First-principles data

We ran vdW-DF-C09 on titanium substituting for zirconium (TiZr) in ordered Hf0.5Zr0.5N [P-6m2] (1 out of 9) and found that its D(E) averaged from about 0.4 eV below to about 0.4 eV above E_F is 0.262 states/eV per atom.
When a cubic BP(110) slab (slab thickness = 12.8 Å) is calculated with PBEsol+D3, the electron affinity (EA) is 5.20 eV.
We ran GGA-PBEsol on ordered Sn0.5Ge0.5Sb [I-42d] and found that its cell volume per atom is 25.5 Å^3/atom.
When a neutral silicon antisite on the niobium site (SiNb) in NbSi2C3 [P3m1] (24-atom supercell, referenced to the pure elements) is calculated with MACE-MPA-0 (machine-learned potential), the formation energy is 0.33 eV.
When CoAuAgGa [P4mm] is calculated with PET-OMat-S (machine-learned potential), the bulk modulus B is 113 GPa.
When a 2D slab of PdTa2Te3Se3 is calculated with GGA-PBEsol, the D(E) averaged from about 0.4 eV below to about 0.4 eV above E_F is 0.225 states/eV per atom.
We ran GGA-PBEsol on a CoCuAl(110) slab [F-43m] (slab thickness = 3.9 Å) (remark: doubtful: it includes the strain energy of another functional's geometry) and found that its E_surf is 1.61 J m⁻².
When ordered Ge0.5Si2.5N4 [Pm] is calculated with HSE, the calculated largest eigenvalue gap in the neighborhood of the Fermi level is 5.631 eV and the calculated HOMO-LUMO energy gap ΔE_HL is 5.631 eV.
We ran HSEsol on sphalerite-type CdSe and found that its calculated largest eigenvalue gap in the neighborhood of the Fermi level is 1.351 eV and its calculated HOMO-LUMO energy gap ΔE_HL is 1.351 eV. When it is measured, the band gap is 1.7 eV (sphalerite, 300 K, direct).
We ran GGA-PBEsol on the (001) surface of ZrTi4N5 [Immm] (7.6 Å film) and found that its D(E) averaged from about 0.2 eV below to about 0.2 eV above E_F is 0.535 states/eV per atom.
When a neutral Fe-on-Co antisite in B2 CoFe [Pm-3m] (32-atom cell) is calculated with GGA-PBEsol (remark: doubtful), the D(E) averaged from about 0.4 eV below to about 0.4 eV above E_F is 0.711 states/eV per atom and the spin polarization around the Fermi energy is -50.34 %.
We ran PBE+D3(BJ) on a 2D slab of As2Se3 [C2/m] (1-layer slab) and found that its ionisation energy is 5.10 eV.
When gallium substituting for cadmium (GaCd) in CaCdSSe [Pmm2] (12.5% Ga doping) is calculated with GGA-PBE, the calculated largest eigenvalue gap in the neighborhood of the Fermi level is 1.519 eV and the calculated HOMO-LUMO energy gap ΔE_HL is 0.000 eV.
We ran r2SCAN+rVV10 on zircon-type ScPO4 and found that its calculated direct gap E_g,dir is 5.572 eV.
When C [R-3m] is calculated with rev-vdW-DF2, the unit cell dimension a is 2.465 Å, the unit-cell parameter c is 20.49 Å, the mass density is 2.219 g/cm3, the mean distance to the closest neighbouring atom is 1.423 Å and the mean interlayer spacing ⟨d⟩ is 3.415 Å. Experimentally, C (pyrolytic graphite, P63/mmc) has a density of 2.2 g/cm³ (298 K).
When 3R-GaSe is calculated with PBE+D3(BJ), the unit cell dimension a is 3.779 Å, the unit-cell parameter c is 23.80 Å, the mass density is 5.032 g/cm3, the mean distance to the closest neighbouring atom is 2.467 Å and the mean interlayer spacing ⟨d⟩ is 7.934 Å. In experiments on GaSe (R3m), a = 3.755, c = 23.91 Å (γ (3R)). In experiments on GaSe (hexagonal), the density is 5.03 g/cm³ (300 K).
When a 2D slab of PbSb2Te4 [R-3m] (1-layer slab) is calculated with PET-OMat-S (machine-learned potential) (remark: doubtful: it includes the strain energy of another functional's geometry), the ΔE_f is -0.20 eV atom⁻¹.
When an InVO3(001) slab [Pnma] (slab thickness = 10.4 Å) is calculated with GGA-PBEsol, the work function is 3.93 eV.
We ran LAK on a CaB6(110) slab [Pm-3m] (slab thickness = 14.6 Å) and found that its calculated E_gap is 0.00 eV. Measurements on bulk CaB6 (Pm-3m) find a band gap of 1.0 eV.
When a neutral Zn vacancy in MgZnO2 [P3m1] (36-atom cell) is calculated with PBE+D3, the net spin magnetization integrated over the cell is 2 μB and the largest single-site spin moment (m_max) is 0.306 μB.
We ran PBE+D3(BJ) on a 2D slab of BiTaS2Se2 [Cm] (2-layer slab) and found that its D(E) averaged from about 0.2 eV below to about 0.2 eV above E_F is 0.228 states/eV per atom.
We ran r²SCAN on the (10-11) surface of 3R-CaSi2 [R-3m] (12.9 Å film) and found that its work function is 4.00 eV.
When carbon substituting for nitrogen (CN) (next to 1 In and 3 Sc) in ordered Sc0.5In0.5N [Pmn2_1] (1 out of 16) is calculated with GGA-PBEsol (remark: doubtful), the calculated largest eigenvalue gap in the neighborhood of the Fermi level is 0.997 eV.
We ran GGA-PBEsol on Zr substituting for Hf (next to 3 C and 3 N) in Hf2CN [R-3m] (25% Zr) and found that its unit cell dimension a is 3.234 Å, its unit-cell parameter c is 31.60 Å, its avg. dopant–NN distance (6 neighbors) is 2.311 Å and its change in cell volume per atom is 1.100 %.